Calculated properties

DFT (PBEsol) run on HfZr₅N₃ (hafnium zirconium nitride) (Cmmm, no. 65), neutral vacancy on the Zr sublattice (site 2 of 4), 36-atom cell, μ_i = μ_i(pure element) finished: ΔE_f = 4.21 eV
r2SCAN+D3(BJ) run on ZrSnS2Te2 (Pm), sheet, 1 layer finished: near-Fermi-level density of states (DOS, window half-width ≈ 0.2 eV) = 0.254 states/eV per atom
AM05 run on calcium fluorotitanate (Fm3̄m, no. 225), Cl on the F site, substitution level 1/24 finished: calculated largest energy gap near the Fermi level = 3.309 eV, calculated HOMO-LUMO gap = 3.309 eV
BEEF-vdW run on rubidium calcium trichloride (R3c, no. 161), (112̄0) surface plane, thickness t = 15.1 Å finished: E_vac − E_CBM = 2.67 eV
r2SCAN meta-GGA run on Mg₉Si₅ (magnesium silicide) (P6₃/m, no. 176), Mn on the Si site (site 3 of 3), substitution level 1/10 finished: substitution energy E_sub = 2.13 eV
HSE06 hybrid DFT run on Bi3SbSe6 (P21/m), (010) surface, 6.1 Å film (remark: doubtful: the cells may differ in a second way, such as a distortion that only some of them made, so their differences needn't come from the stated change) finished: E_vac − E_CBM = 3.90 eV
DFT (PBEsol) run on TiNi2Cu (Pmmn), (001) surface, 4.4 Å film finished: specific surface energy = 2.26 J/m²
SevenNet-l3i5 (machine-learned potential) run on Ti-Mo-Zn compound Ti₅MoZn₄ (P4/mmm, no. 123) finished: ΔE_f = -0.23 eV/atom
DFT (PBEsol) run on CaPtGe (calcium platinum germanide) (P6̄2m, no. 189), (101̄0) surface plane, thickness t = 12.1 Å finished: WF = 2.85 eV
SCAN run on Ir₂PbGe (iridium lead germanide) (Pmc2₁, no. 26) finished: near-Fermi-level density of states (DOS, window half-width ≈ 0.4 eV) = 0.502 states/eV per atom
MS0 run on Ag-Cu compound Ag₂Cu₃ (I4/mmm, no. 139), (001) surface plane, thickness t = 8.7 Å (remark: doubtful: it includes the strain energy of another functional's geometry) finished: specific surface energy = 0.95 J/m²
DFT (PBEsol) run on Rh-Pt-Cu-Ni compound RhPt₂CuNi₄ (I4/mmm, no. 139) finished: near-Fermi-level density of states (DOS, window half-width ≈ 0.4 eV) = 1.620 states/eV per atom, electron spin polarization in an energy window around E_F = -10.64 %, highest Γ-point phonon frequency of the simulation cell = 283.6 cm-1, max. atomic spin moment m_s = 0.227 μB, RhPt₂Cu₅–RhPt₂Ni₅ mixing energy (I4/mmm endmembers as reference) = -7.127 meV per atom